Calculated properties

| Crystal | Space group | Method | Density of states N(E) averaged over approximately EF ± 0.4 eV [states/eV per atom] |
|---|---|---|---|
| TiRu6Si5 | Cmmm, #65 | AM05 | 0.205 |